Simulation summary

isolated neutral In–Pt diatomic system, lowest-lying state found, measured from the free-atom dissociation limit
functional: scalar-relativistic r2SCAN
remark: not checked against measurements; lacks spin-orbit coupling, which matters here
interaction energy (1.8 Å apart): 5.050 eV
interaction energy (2 Å apart): -0.711 eV
interaction energy (2.2 Å apart): -2.813 eV